Computed values

α-cristobalite SiO2(101) with 4.9 F atoms per nm², ligand transfer F* + CF3COOH → CF3COO* + HF, which hands CF3COO to a top Si atom (originally bonded to 3 O and 1 F), 1.63 nm² cell by RPBE//r²SCAN+rVV10 (remark: r2SCAN+rVV10 missed its lab check on barriers) -> intrinsic barrier from the adsorbed state 1.31 eV, ETS − E_separated reactants 1.49 eV, Ea,rev (from the adsorbed products) 0.05 eV, max_(i<j) (Ej − Ei) along the reaction path, including desorption 1.49 eV
otherwise bare InP(110), reaction AsH3(g) + Cl* → AsH2* + HCl(g) (exchange with a surface group; the molecule's H atom bonds to the surface group's Cl atom, and the rest of the molecule stays on the surface) at a surface In atom, a neighbouring P bears H, 1.47 nm² cell by RPBE//r²SCAN+rVV10 (remark: not checked against measurements; the barrier may be largely the molecule's release from another site; the saddle may be that of another motion) -> forward reaction barrier from the adsorbed state 0.98 eV, ETS − E(separated reactants) 0.76 eV, activation energy of the reverse reaction starting from the adsorbed products 0.00 eV, ΔE‡_overall, largest rise from any state to a subsequent one, desorption step included 1.01 eV
hydrogen-passivated Si0.5Ge0.5(100)-2×1 surface with a single H bonded to every dimer atom, etch step (*Ge)(*Si)(*SiH)Ge(OH) + H2O(g) + H2O(g) → (*Ge)(*Si)Ge(OH)2 + *SiH2 + H2O(g) (H2O breaking the Ge-Si dimer bond, with a second H2O as the proton's relay), at the Ge that starts bonded to O at 1.81, Si at 2.40, Si at 2.48 and Ge at 2.45 Å, whose 2.48 Å bond breaks, 1.22 nm² cell by HSE06-D3(BJ)//r²SCAN+rVV10 with a ωB97M-V cluster correction (remark: r2SCAN+rVV10 missed its lab check on barriers; a higher saddle may lie on the way; a lower path may exist; one random arrangement of the alloy; the saddle covers only part of the step) -> ΔE‡ relative to the adsorbed reactants 1.61 eV, energy of the transition state with respect to the infinitely separated reactants 0.69 eV, reverse barrier height measured from the adsorbed product state 1.46 eV
Ge(111), with one H on each top Ge atom, etch step (*Ge)3Ge(OH) + H2O(g) + H2O(g) → (*Ge)2Ge(OH)2 + *GeH + H2O(g) (H2O breaking the Ge-Ge back bond, with a second H2O as the proton's relay), 1.25 nm² cell by rev-vdW-DF2//r²SCAN+rVV10 (remark: r2SCAN+rVV10 missed its lab check on barriers) -> ΔE‡ relative to the adsorbed reactants 2.55 eV, energy of the transition state with respect to the infinitely separated reactants 1.69 eV, reverse barrier height measured from the adsorbed product state 1.25 eV
β-Si3N4(0001) terminated with 6.0 NH2/nm² and 6.0 NH/nm², etch step (*N)2(*NH)SiF + HF(g) + iPrOH(g) → (*N)2SiF2···*NH2 + CH3(CH(CH3)(OH))(g) (HF adding across the Si-N back bond (to *NH), with iPrOH as the proton's relay), 1.50 nm² cell by RPBE//r²SCAN+rVV10 (remark: r2SCAN+rVV10 missed its lab check on barriers) -> intrinsic barrier from the adsorbed state 1.48 eV, ETS − E_separated reactants 1.15 eV, Ea,rev (from the adsorbed products) 0.56 eV, max_(i<j) (Ej − Ei) along the reaction path, including desorption 1.48 eV
β-ZrF4(100) surface, ligand transfer F* + SiFCl3 → Cl* + SiF2Cl2, which hands Cl to a top Zr atom (originally bonded to 6 F), 1.54 nm² cell by rev-vdW-DF2//r²SCAN+rVV10 (remark: r2SCAN+rVV10 missed its lab check on barriers) -> intrinsic barrier from the adsorbed state 0.97 eV, ETS − E_separated reactants 0.48 eV, Ea,rev (from the adsorbed products) 0.82 eV, max_(i<j) (Ej − Ei) along the reaction path, including desorption 0.97 eV
hydroxylated α-Al2O3(0001), with 15.3 bridging OH per nm², reaction O-H* + SiMe(NMe2)3 → O-SiMe(NMe2)2* + HNMe2 (first ligand exchange), 1.37 nm² cell by HSE06-D3(BJ)//r²SCAN+rVV10 (remark: r2SCAN+rVV10 missed its lab check on barriers) -> barrier height ΔE‡ referenced to the adsorbed reactant state 2.18 eV, barrier height measured from the separated reactants 1.28 eV, Ea,rev (from adsorbed products) 2.65 eV, effective activation barrier E_eff (maximum height of any state above any preceding state, desorption included) 2.18 eV
dimerized silicon (100)-(2×1) whose dimers each carry one hydrogen atom and one OH group, the latter always on the same side of the row, reaction O-H* + O-SiH2(NEt2)* → (O)2SiH2* + HNEt2 (later ligand exchange; following O-H* + SiH2(NEt2)2 → O-SiH2(NEt2)* + HNEt2; the grafted Si is bonded to one O of the surface), 1.18 nm² cell by HSE06-D3(BJ)//r²SCAN+rVV10 with a ωB97M-V cluster correction (remark: r2SCAN+rVV10 missed its lab check on barriers; may be largely strain) -> energy barrier 0.82 eV, Ea,rev (from adsorbed products) 1.01 eV
hydroxylated wurtzite ZnO(0001), with 5.6 bridging OH per nm², reaction O-SnMe3* + H2O → O-SnMe2(OH)* + CH4 (co-reactant's ligand exchange; following O-H* + SnMe4 → O-SnMe3* + CH4; the grafted Sn is bonded to one O of the surface), 1.08 nm² cell by r²SCAN+rVV10 (remark: this method missed its lab check on barriers; a higher saddle may lie on the way; the barrier may be largely the molecule's release from another site; the polar slab has an unscreened field; the saddle covers only a later part of the step) -> forward reaction barrier from the adsorbed state 1.17 eV, ETS − E(separated reactants) -0.04 eV
C(100)-(2×1):F diamond with one F per dimer C, etch step (*C)2(*CF)CF + HF(g) → (*C)2CF2 + *CHF (HF breaking the C-C dimer bond), 1.01 nm² cell by RPBE//r²SCAN+rVV10 (remark: r2SCAN+rVV10 missed its lab check on barriers) -> ΔE‡ relative to the adsorbed reactants 6.78 eV, energy of the transition state with respect to the infinitely separated reactants 6.82 eV, reverse barrier 0.24 eV, overall forward barrier (maximum energy rise between any two states in reaction order) 6.82 eV
otherwise adsorbate-free Ge(001)-(2×1), reaction F* + H* → HF(g) (recombinative desorption) at the two atoms of one dimer (Ge-F and Sn-H), 2.56 nm² cell by r²SCAN+rVV10 (remark: this method missed its lab check on barriers) -> reaction barrier 1.62 eV, activation energy of the reverse reaction starting from the adsorbed products 0.63 eV